First-principles data

Within a mean-field microkinetic model on optB88-vdW//rev-vdW-DF2 (worse than guessing on published processes), thermal ALD of Rh on Rh(111) from Rh(cod)Cp, then O3 (doses: 10 Pa for 2 s then 100 Pa for 10 s, with 5 s purges, cod: 1,5-cyclooctadiene) (remark: this model missed its lab check; the model has no sink for the precursor's carbon, so any that stays limits growth; no growth of Rh, with solid RhO2 favoured; that may be false, as this functional puts deposition too far uphill) is found to have a net areal density of Rh atoms added per cycle at 100 °C of 0.00 atoms/nm² and a net areal density of Rh atoms added per cycle at 200 °C of 0.00 atoms/nm².